Q: What does r2SCAN give for tetragonal CaIrAl5 (P4/mmm)?
A: The max. NQR freq. (Ir) is 43.9 MHz.